Calculated properties

unsupported (001) nanosheet comprising 6 cationic layers of m-Hf0.5Zr0.5O2 (P21/c), Hf and Zr in alternate planes, 2×1 cell, bare, doped with 1 Y for Hf and 1 interstitial H per 53 Å² cell, dopants in the outermost cation layer at the face with the lower vacuum level before doping
functional: r2SCAN+rVV10
remark: not checked against measurements
Y solution energy with bixbyite Y2O3 and H2O as sources and monoclinic HfO2 as sink: -1.739 eV per Y
change with doping in E_vac(high) − E_vac(low), with high and low denoting the faces as ranked before doping: 0.73 eV

gaseous YCl2, name: yttrium dichloride
functional: binary-encounter-Bethe (BEB) theory on G0W0 levels//ωB97X-D3(BJ)
remark: not checked against measurements
Maxwell-averaged electron ionisation rate coefficient ⟨σv⟩ at T_e = 2 eV: 1.1e-15 m³/s
Maxwell-averaged electron ionisation rate coefficient ⟨σv⟩ at T_e = 3 eV: 5.5e-15 m³/s
Maxwell-averaged electron ionisation rate coefficient ⟨σv⟩ at T_e = 5 eV: 2.6e-14 m³/s
Maxwell-averaged electron ionisation rate coefficient ⟨σv⟩ at T_e = 10 eV: 1.1e-13 m³/s

hexagonal boron nitride, carbon–silicon defect pair (C_N–Si_B), at the measured lattice, charge 0
functional: r2SCAN meta-GGA
net Bader charge of one boron atom located 3.5 Å from the centre of the defect: 2.22 e
net Bader charge of one nitrogen atom located 3.7 Å from the centre of the defect: -2.22 e

amorphous form of Ga2O3, Ga atom (bonded to 4 O; 3.96 Å from the defect) at an O vacancy with one H 2.4 Å away (charge -1; as H on metal; the missing O was bonded to 4 Ga; the metals nearest to the vacant site are Ga at 1.2 Å, Ga at 1.5 Å, Ga at 3.2 Å, Ga at 3.4 Å and Ga at 3.4 Å)
functional: r2SCAN meta-GGA
remark: such values missed their lab check; a learned potential made the glass; metals trap two of the electrons
⁷¹Ga quadrupole coupling C_Q (eQV_zz/h): 13.5 MHz
quadrupolar asymmetry parameter η_Q: 0.10

MoN (molybdenum mononitride) (Pnma), iridium interstitial
functional: r2SCAN meta-GGA
partial charge on iridium from Bader analysis: 0.16 e
μ(Ir): 0 μB
relaxation volume ΔV_rel: 22.7 Å³
closest Ir-N contact: 1.91 Å
closest Ir-Mo contact: 2.45 Å

hexagonal lanthanum(III) oxide (P-3m1), interstitial platinum (Pt_i) diffusion, path: the lowest for long-range travel within one plane, charge 0
functional: r2SCAN meta-GGA
remark: a rival form or path lies close; not checked against measurements
pressure derivative of the migration barrier, dE_m/dP: -2.8 Å³
strain derivative of the migration barrier for biaxial strain in the (001) plane (tensile positive): 28 meV/%
lowest (signed) strain coefficient of the migration energy among orientations, under uniaxial tension along [100]: -31 meV/%
largest (most positive) strain coefficient of the migration energy among orientations, under uniaxial tension along [100]: 43 meV/%

reaction Mo((CH3)3CN)2Cl2* → Mo((CH3)3CN)2Cl* + Cl* on Mo(110) precovered with 9.1 NH per nm², 1.75 nm² cell
functional: optB88-vdW//rev-vdW-DF2
remark: the same calculation in rev-vdW-DF2 missed its lab check on clean surfaces' barriers; the layer has a lower arrangement that the search missed; the barrier may be far too high, as the path may not begin at the reactant's lowest pose; no saddle was found on the path
maximum energy along the proposed reaction path, relative to the gas-phase reactant: -3.13 eV

amorphous InGaZnO4 generated with a cooling rate of 3 K/ps, metal atom (of those within 4 Å) whose 1s level changes most at an O vacancy (charge +2)
functional: LAK ΔSCF on r2SCAN geometries
remark: not checked against measurements; a learned potential made the glass; without the cell's charged background, about 0.2 eV higher per unit of positive charge; some sites include a lasting rearrangement of the glass
Zn 2p binding energy minus its mean value in the defect-free film (averaged over 12 Zn sites): 0.70 eV
lowest Zn 2p chemical shift from the mean zinc binding energy in the defect-free film (12 sites where the atom is zinc): 0.20 eV
Zn 2p core-level binding energy shift relative to the Zn average in the defect-free film (maximum over 12 sites where the atom is Zn): 1.20 eV
Zn 2p core-level shift (CLS) averaged over the 8 sites with 4 O as bonded neighbours and referenced to the mean Zn binding energy in the defect-free film: 0.54 eV

HfN (hafnium mononitride) (Fm-3m), free-standing [110] nanowire (d = 1.05 nm), 24 atoms per repeat, as Hf12N12, 300 K, current along the wire
functional: r2SCAN meta-GGA
remark: not checked against measurements; magnetic here, unlike the bulk, perhaps spuriously
ballistic conductance at E − E_F = -0.2 eV: 4.07 G₀
ballistic conductance at E − E_F = -0.1 eV: 4.09 G₀
ballistic conductance at E − E_F = +0.1 eV: 3.70 G₀
ballistic conductance at E − E_F = +0.2 eV: 4.02 G₀

HfZrO4 (P-1), Co on Hf's site, an ordered alloy
functional: r2SCAN meta-GGA
remark: this charge state isn't settled
d_min(Co–O), q = +3: 1.67 Å
Δr(Co) from the lattice site, q = +3: 0.62 Å
d_min(Co–O), q = +2: 1.72 Å
Δr(Co) from the lattice site, q = +2: 0.61 Å

the gas-phase dissociative ionization e⁻ + PH(NEt2)2 → PH(NEt2) + NEt2⁺ (rearranged) + 2 e⁻
functional: r2SCAN-D4//ωB97X-D3(BJ)
remark: not checked against measurements
thermochemical threshold at 0 K: 7.70 eV

a-InGaZnO (In:Ga:Zn = 3:1:1), In atom (bonded to 6 O; 2.70 Å from the defect) at an O vacancy with one H 2.2 Å away (charge -1; as H on metal; the missing O was bonded to 4 In; the metals nearest to the vacant site are In at 1.8 Å, In at 2.0 Å, In at 2.4 Å, In at 2.6 Å and In at 3.7 Å)
functional: r2SCAN meta-GGA
remark: such values missed their lab check, which had only other elements; a learned potential made the glass; it may ionize in a larger cell; metals trap two of the electrons, and in HSE06 such forms are almost never as stable as charge +1
indium-115 quadrupolar coupling C_Q: 189 MHz
quadrupolar asymmetry parameter η_Q: 0.54